[r2SCAN with HSE06 band edges] tetragonal lead(II) titanate (#99), chromium dopant on a titanium site (remark: this method missed its lab check on levels): no-phonon line energy for electron trapping by the defect in charge state 0 = 1.73 eV, reorganisation energy λ for electron capture by a centre of charge 0 = 1.02 eV, mean phonon energy ħω for electron capture at q = 0 = 73 meV, classical energy barrier to non-radiative electron capture by the defect in charge state 0 = 0.12 eV, 300 K emission peak width (FWHM) for capture of a CBM electron by the 0 charge state = 0.68 eV
[r2SCAN+rVV10] Si(111) slab with every first-layer Si terminated by a single CH3, O atom (in H2O, which has no bond to the surface; bonded to 2 H) of reacted H2O2 (split into H2O (with no bond to the surface) and O (on Si)), adsorbate coverage of 0.87 per nm² (remark: other products may be lower): interatomic distance between bonded O and H atoms = 0.96 angstrom, height relative to the topmost heavy atom of the surface before adsorption = 2.7 angstrom
[transition-state theory on rev-vdW-DF2//r2SCAN+rVV10] wz-CoO(0001) with 5.7 bridging OH nm⁻², as a model of the native oxide on cobalt, HfCl4 adsorbed on a full inhibitor layer of aniline (bound by aniline + OH* → C6H6N* + H2O; 3.6 per nm²), less one molecule per cell,, surface cell area 1.40 nm² (remark: not checked against measurements; this method nearly closes the oxide's gap; with estimated vibrations): activation energy for molecular desorption from the Arrhenius equation at 250 °C = 2.31 eV, common logarithm of k_des in s⁻¹ for the molecularly adsorbed species leaving intact at 150 °C = -9.7, common logarithm of k_des in s⁻¹ for the molecularly adsorbed species leaving intact at 250 °C = -4.4, common logarithm of k_des in s⁻¹ for the molecularly adsorbed species leaving intact at 350 °C = -0.8
[GGA-PBEsol] B82-Zr2Al (P63/mmc), r2SCAN structure: ballistic conductance per unit area across the (0001) plane = 0.702 ×10¹⁵ S/m², ballistic conductance per unit area across the (10-10) plane = 0.532 ×10¹⁵ S/m², ballistic conductance per unit area across the (11-20) plane = 0.540 ×10¹⁵ S/m², ballistic conductance per unit area across the (10-11) plane = 0.612 ×10¹⁵ S/m²
[RPA@PBEsol//r2SCAN+rVV10] SiMe3Cl adsorbed on chlorinated monoclinic HfO2(-111), with 2.3 terminal Cl and 6.9 bridging Cl per nm², coverage 0.76 × 10¹⁴ cm⁻², molecular state (remark: not checked against measurements): binding energy to the surface (negative if bound) = -0.33 eV
[optB86b-vdW] a parallel bilayer of PtS2 on HfS2 in AbC CaB stacking, sites lettered from the bottom, anions in capitals, strained to a common lattice (remark: not checked against measurements): potential step (top vacuum minus bottom vacuum) = 80.6 mV
[r2SCAN+rVV10] short-circuited TaN(111)/wz-Al0.75Sc0.25N(0001)/TaN(111) heterostructure with each electrode terminated by its N plane, t = 8 cation layers, cation-ordered alloy (minority species in zigzag chains), TaN (B1) strained to lattice-match the film, abrupt monodomain model, P directed toward this interface (remark: not checked against measurements; an electrode reconstructed): Al(film)–N(electrode) contacts per unit interface area = 8.4 per nm², shortest contact distance between film Al and electrode N atoms = 1.90 angstrom, average contact length d_avg from aluminum in the film to nitrogen in the electrode = 1.91 angstrom, Sc(film)–N(electrode) contacts per unit interface area = 2.8 per nm², shortest contact distance between film Sc and electrode N atoms = 2.09 angstrom, average contact length d_avg from scandium in the film to nitrogen in the electrode = 2.09 angstrom
[scalar-relativistic r2SCAN] an isolated pair of neutral Na and Ba atoms, lowest electronic state found, spin-unrestricted (remark: spin-contaminated, so the true ground state's may differ): number of excess majority-spin electrons at a distance of 2.8 Å = 1, number of excess majority-spin electrons at a distance of 3 Å = 1
[r2SCAN+rVV10] Ruddlesden-Popper Sr2TiO4, (001) film clamped to the lattice of SrVO3, space group I4/mmm, the ideal Ruddlesden-Popper cell's axes a ≤ b (remark: not checked against measurements): cell length a = 3.818 angstrom, b-axis lattice constant = 3.818 angstrom, c = 12.681 angstrom, V_cell/Z = 92.44 Å^3, ⟨B–X–B⟩ angle (B = octahedral cation, X = bridging anion) = 180.0 degrees
[r2SCAN+rVV10] Si-doped t-ZrO2 (P42/nmc, 6.25% Si on cation sites), 0 GPa, Zr30Si2O64 quasirandom supercell, single configuration: average QTAIM atomic charge of Si = 3.30 e, average QTAIM atomic charge of Zr = 2.70 e, average QTAIM atomic charge of O = -1.37 e
[HSE] TiP-type zirconium monoarsenide, r2SCAN-relaxed structure: vF (Fermi-surface average) = 5.56 ×10⁵ m/s
[transition-state theory on r2SCAN+rVV10] amorphous SiO2 with a methylated surface, used as a model of SiOCH, having 2.8 Si-CH3 and 1.4 OH per square nanometer, reaction O-H* + Ru(EtCp)2 → O-Ru(EtCp)* + EtCpH (Ru(EtCp)2 = bis(ethylcyclopentadienyl)ruthenium) at a full inhibitor layer of (dimethylamino)dimethyl(octyl)silane (bound by SiMe2(nOct)(NMe2) + H* → SiC10H23* + C2H7N; 0.7 per nm²), A = 1.45 nm², P = 10 Pa (remark: not checked against measurements; one patch of a glass that a learned potential made; the slab may have a lower form; with estimated vibrations): log10 of the first-order rate constant for desorption of the gaseous product in s⁻¹ at 250 °C = 4.1, lg of the reactive collision probability at the surface at 250 °C = -24.6
[LAK on r2SCAN geometries] a-InGaZnO4 (cooling rate 3 K/ps), O atom (bonded to 2 In and 1 Ga; to 2 In, 1 Ga and 1 Zn without the defect; 2.69 Å from the defect) at an O vacancy holding one H (charge +1; as H on metal; the missing O was bonded to 3 In; nearest metals In at 1.9 Å, In at 2.2 Å, In at 2.3 Å, Ga at 2.9 Å and Ga at 3.5 Å) (remark: such values missed their lab check; a learned potential made the glass): oxygen-17 quadrupolar coupling C_Q = 3.64 MHz
[optB88-vdW//r2SCAN+rVV10] AlN(0001) with θ(NH2) = 0.75 and θ(NH3) = 0.25 per top-layer Al atom, reaction N-H* + butanal → N-(butanal·H)*, surface cell area 1.00 nm² (remark: not checked against measurements; the polar slab has an unscreened field): reaction energy to the adsorbed products, relative to the separated reactants = 0.04 eV
[PBE0-D3(BJ)/SMD//B3LYP-D4] scission of the Si–N bond in a corner Si(NH2)-NH moiety of the Si4(NH)6 cage, a molecular model of silicon nitride with H substituents at the remaining corners, by HF in an aqueous medium, extra explicit waters: 3, etchant: 1 M, mechanism: associative, path: alternative to the lowest found (remark: this method missed its lab check; ωB97M-V's Si-N barriers are far below those from measured etch rates): free energy of activation ΔG_act (25 °C, max. rise from reactants or any prior minimum) = 14.9 kJ/mol
[r2SCAN ΔSCF on r2SCAN+rVV10 geometries] H-covered Ru(0001) (θ = 1 ML, fcc sites), O atom (in C3H2CoNO4; bonded to C; one of 3 alike) of reacted Co(CO)3(NO) (turned into C3HCoNO4 (with H from the slab, on H and Ru)), adsorbate coverage of 0.99 per nm² (remark: its lab check passed, but had no case like this; other products may be lower; a charge-transfer final state, so the main line may lie higher): O 1s core-level binding energy (CLBE, Fermi-level reference, aligned to one measured peak) = 533.15 eV
[r2SCAN with semicore states] amorphous In-Ga-Zn oxide (In:Ga:Zn = 2:1:1), In atom (bonded to 5 O at 2.13 to 2.31 Å), defect-free, quenched sample 5 (remark: such values missed their lab check, which had only other elements; a learned potential made the glass): indium-115 quadrupolar coupling C_Q = 116 MHz
[GGA-PBEsol] zinc-blende Si0.5Ge0.5, argon hopping between interstitial positions, an ordered alloy, path: the lowest for long-range travel, charge 0 (remark: not checked against measurements): migration barrier Em = 1.30 eV, activation volume for migration (positive when the barrier increases with pressure) = 1.5 Å^3, slope of migration energy vs. tensile biaxial strain in the (001) plane = -9 meV/%, minimum strain derivative of the migration barrier over orientations, uniaxial stress along [110] (tensile strain positive) = -73 meV/%, upper limit over orientations of the slope of hopping barrier versus tensile strain, uniaxial loading along [110] = 64 meV/%
[r²SCAN] IrAl (#221), free-standing (110) slab, 0.42 nm thick,, thickness of 2 atomic planes: relaxed interlayer distance between layers 1 and 2 from the top = 2.091 angstrom
[r2SCAN+rVV10//rev-vdW-DF2] MoF2 on I/Mo(110) at an I precoverage of 6.2 atoms/nm², supercell area of 1.12 nm² (remark: the same calculation in rev-vdW-DF2 missed its lab check on clean surfaces): formation energy (reference species: Mo(s), HF(g), H2(g)) = -0.73 eV, change in adsorption energy relative to the clean surface (positive = weaker binding) = 1.41 eV
[r²SCAN] InAs (indium monoarsenide) (#216), (111) coherent twin boundary, rotational twin, p-type, carrier concentration 2×10^20 cm^-3 (remark: not checked against measurements): fault energy per unit area = 14.5 mJ/m²
[r2SCAN with HSE06 band edges] β-trisilicon tetranitride (#176), arsenic dopant on a silicon site, at the chemical-potential limit giving the lowest formation energy, Δμ(As) = 0 eV, Δμ(Si) = -1.6 eV (elemental references) (remark: not checked against measurements): ΔEf(q = +1) with the Fermi energy at the VBM = 1.21 eV, ΔEf(q = 0) with the Fermi energy at the VBM = 4.77 eV, ΔEf(q = -1) with the Fermi energy at the VBM = 7.42 eV, ΔEf(q = -2) with the Fermi energy at the VBM = 12.43 eV, formation energy with the Fermi level at midgap = 4.09 eV
[r2SCAN+rVV10] pristine anatase TiO2(001), etch step F2(g) → F (on 1 O and 2 Ti) + F (on 1 Ti) (F2 breaking its F-F bond), 1.28 nm² supercell (remark: not checked against measurements; no saddle was found): ΔE‡ relative to the initial state = 0.00 eV
[rev-vdW-DF2//r2SCAN+rVV10] pristine MgO(100), etch step *OH + *OH → *O + H2O(g) (H2O forming from OH and a neighbouring OH; once the site has reacted with 2 HF), cell area 1.41 nm² (remark: not checked against measurements; the initial surface may have a lower form): reaction energy to separated products = 1.17 eV, reaction energy (to the adsorbed products, before desorption) = -0.25 eV
[ωB97M-V//PBE0-D3(BJ)] gas-phase reaction [Mg(OMe)2]2 → 2 Mg(OMe)2 (remark: not checked against measurements): ΔH_diss(298 K) = 275.2 kJ/mol, G(products) − G(reactants) at 298 K and 1 bar = 237 kJ/mol, G(products) − G(reactants) at 500 K and 1 bar = 209 kJ/mol, G(products) − G(reactants) at 700 K and 1 bar = 182 kJ/mol
[r2SCAN+rVV10] atomic H adsorbed on hydroxylated α-Al2O3(0001), with 15.3 bridging OH per nm², 0.73 adsorbates per nm²: deformation energy of the surface = 0.01 eV, adsorbate-surface interaction energy E_int at the adsorbed geometry = -0.17 eV, non-local van der Waals contribution to the adsorption energy = -0.04 eV, adsorption-induced change in zero-point energy = 0.06 eV, highest harmonic ν̃ of the adsorbate = 428 1/cm
[a collision-limit estimate on PBE0-D3(BJ)] gas-phase reaction Ti(SiMe3)(OMe)3 → Ti(OMe)3 + SiMe3 (remark: not checked against measurements): log₁₀ of the upper-bound high-pressure-limit rate coefficient in s⁻¹ at 200 °C = 0.0, log₁₀ of the upper-bound high-pressure-limit rate coefficient in s⁻¹ at 300 °C = 3.7, log₁₀ of the upper-bound high-pressure-limit rate coefficient in s⁻¹ at 400 °C = 6.3
[r²SCAN] In2O3 in the amorphous state, O atom (bonded to 3 In; 3.28 Å from the defect) at an O vacancy (charge +2; the missing O was bonded to 3 In; nearest metals In at 2.4 Å, In at 2.6 Å, In at 2.8 Å, In at 3.8 Å and In at 3.9 Å) (remark: such values missed their lab check; a learned potential made the glass): oxygen-17 quadrupolar coupling C_Q = 2.51 MHz, ηQ = 0.63
[ωB97M-V//ωB97X-D3(BJ)] gas-phase dissociation Hthd⁺ → thd + H⁺, parent molecule: 2,2,6,6-tetramethyl-3,5-heptanedione (enol), thd: the neutral radical of the 2,2,6,6-tetramethyl-3,5-heptanedionato ligand (remark: not checked against measurements): D(0 K) = 9.30 eV
[PBE0-D3(BJ)//ωB97X-D3(BJ)] electron-impact cracking of TiF(OH)3 gas to Ti(OH)3⁺ + F + 2e⁻ (remark: not checked against measurements): 0 K thermochemical threshold energy = 13.02 eV
[r²SCAN] Ti2CN (#141), neutral nitrogen vacancy, referenced to elemental N (remark: not checked against measurements): ΔEf = 2.98 eV
[HSE] BN (F-43m), O on N's site, in its lowest form at each charge (remark: not checked against measurements): change in defect formation energy at -1.5% volumetric strain under hydrostatic deformation, charge state -1, Fermi level at the VBM = 174 meV, change in defect formation energy at +1.5% volumetric strain under hydrostatic deformation, charge state -1, Fermi level at the VBM = -176 meV, E_f(ε) − E_f(0) for charge state q = -1 with EF at the VBM, biaxial strain ε = -2% in the (001) plane, most favorable orientation = 158 meV, E_f(ε) − E_f(0) for charge state q = -1 with EF at the VBM, biaxial strain ε = +2% in the (001) plane, most favorable orientation = -607 meV, change in defect formation energy at -1% strain under uniaxial stress along [110] for charge state -1, most favorable orientation, Fermi level at the VBM = -51 meV, change in defect formation energy at +1% strain under uniaxial stress along [110] for charge state -1, most favorable orientation, Fermi level at the VBM = -192 meV